First-principles data

Crystal & System & Theory & Remark & Quadrupole coupling C_Q of ⁷¹Ga [MHz] \\
\hline
amorphous InGaZnO$_4$ with a low mass density of 4.75 g cm⁻³ & Ga atom (bonded to 4 O; 3.16 Å from the defect) at an O vacancy (charge +2; the missing O was bonded to 1 In and 2 Ga; nearest metals In at 2.0 Å, Ga at 2.7 Å, Ga at 3.0 Å, Ga at 3.2 Å and Ga at 3.7 Å) & LAK on r2SCAN geometries & such values missed their lab check; a learned potential made the glass; includes a lasting rearrangement of the glass & 21.9 \\